{"formula": "4H-SiC", "case": "S dopant on a C site next to N in an interstitial position, charge-state-specific ground-state geometry", "xc": "r2SCAN", "remark": "not checked against measurements", "minimum eigenvalue of the elastic dipole tensor P(q = +1), electron chemical potential at the VBM (positive for a defect that expands the host) [eV]": 9.8, "elastic dipole tensor, middle principal component, q = +1, E_F at VBM, positive if the defect expands the lattice [eV]": 23.1, "largest principal value of the elastic dipole tensor in charge state +1 with the Fermi level at the VBM (positive for lattice expansion) [eV]": 51.0}